DFT results

PBEsol on r2SCAN geometries predicts that Nb_Al in ruthenium monoaluminide (RuAl) in Pm-3m, no. 221 (chemical potentials bounded by the elemental phases or spontaneous vacancy formation, competing compounds not considered) (remark: not checked against measurements) has a Nb impurity formation energy in the Ru-rich limit, referenced to bulk Nb of -1.38 eV and a Nb impurity formation energy in the Al-rich limit, referenced to bulk Nb of -0.12 eV. RPBE on rescaled r2SCAN geometries predicts that the bound I–vacancy pair, with the vacancy on the Ti site, in titanium(IV) carbide (TiC) in Fm-3m, no. 225 (I neighboring 6 C, incl. Ti vacancy formation, μ_I from HI with H2 as product, μ_Ti from pure Ti) (remark: not checked against measurements) has a dissolution energy neglecting zero-point vibrations of 9.93 eV and a ΔE_sol (with r2SCAN ZPE correction) of 9.96 eV. DD-PBE0 on r2SCAN geometries predicts that interstitial Mo in amorphous TeO2 (defect charge +4, E_F at mid-gap, mean over cells (lowest-energy site in each)) (remark: not checked against measurements; a learned potential made the glass) has an incorporation energy relative to an isolated Mo atom of -6.31 eV. PBEsol on r2SCAN geometries predicts that Ta_W in tungsten monocarbide (WC) in P-6m2, no. 187 (chemical potentials bounded by the elemental phases or spontaneous vacancy formation, competing compounds not considered) (remark: not checked against measurements) has a Ta impurity formation energy in the W-rich limit, referenced to bulk Ta of -0.11 eV and a Ta impurity formation energy in the C-rich limit, referenced to bulk Ta of -0.60 eV. PBEsol on r2SCAN geometries predicts that Be_Ni in dinickel silicide (Ni2Si) in Pnma, no. 62 (most favorable crystallographically distinct site) (remark: not checked against measurements) has a solution energy of Be relative to bulk Be and bulk Ni of 0.78 eV. r2SCAN+rVV10 on rescaled r2SCAN geometries predicts that O trapped at a vacancy of Mo in MoSi2 in I4/mmm (O next to 3 Si, including the vacancy's formation, O taken from O2 gas, removed Mo referred to the pure element) (remark: not checked against measurements; vacancy energies converge slowly with the cell's size in this crystal) has a dissolution energy neglecting zero-point vibrations of 1.73 eV and a ΔE_sol (with r2SCAN ZPE correction) of 1.76 eV. HSE06 on r2SCAN geometries predicts that an extra Au atom in amorphous SiO2 (charge 0, mean over cells' lowest sites) (remark: not checked against measurements; a learned potential made the glass) has an incorporation energy relative to an isolated Au atom of 0.05 eV. PBEsol on r2SCAN geometries predicts that interstitial B in amorphous TaC (geometry-optimized from the largest cavities, site average) (remark: not checked against measurements; a learned potential made the glass; the glass settled further at some sites) has a solution energy relative to bulk B of -0.01 eV. RPBE on r2SCAN geometries gives interstitial Cu in NbSi2 in P6222 (remark: not checked against measurements) a solution energy of Cu relative to bulk Cu of 2.24 eV. optB86b-vdW on r2SCAN geometries predicts that Mn_Nb in N3 Nb4 in I4/mmm, no. 139 (most favorable crystallographically distinct site) (remark: not checked against measurements) has a solution energy of Mn relative to bulk Mn and bulk Nb of 1.84 eV. r2SCAN+rVV10 predicts that one triplet O2 molecule in Y2Si2O7 in non-crystalline form (lowest-energy site in one cell, centered 2.4 Å from the nearest atom of the pristine glass, shortest contact O–Y 2.65 Å) (remark: not checked against measurements; a learned potential made the glass; the search can miss sites where the gas takes an electron or reacts) has a binding energy of the dissolved species in the host (free gas as zero, negative if bound) of -0.03 eV and a ZPE term in the dissolution energy of 0.05 eV. RPBE on rescaled r2SCAN geometries predicts that the bound O–vacancy pair, with the vacancy on the Nb site, in niobium subnitride (Nb2N) in P-31m, no. 162 (O neighboring 5 Nb and 2 N, vacancy creation included, reference states: O2(g) for added O, elemental niobium for removed Nb) (remark: not checked against measurements) has a dissolution energy neglecting zero-point vibrations of -0.44 eV and a ΔE_sol (with r2SCAN ZPE correction) of -0.40 eV.